{"formula": "orthorhombic CoTaNb2O5", "sg": "Amm2", "xc": "r2SCAN+U", "shear modulus [GPa]": 98, "Young's modulus [GPa]": 254}
{"formula": "(01-2) triclinic MgAl2Ti3O10 surface", "sg": "P-1", "xc": "r2SCAN", "ionization energy [eV]": 7.5}
{"formula": "Ag2CdGeTe4", "sg": "I-4", "xc": "r2SCAN", "calculated least direct gap [eV]": 0.35}
{"formula": "tetragonal ScPd5As", "sg": "P4/mmm", "xc": "r2SCAN", "formation energy [eV per atom]": -0.7}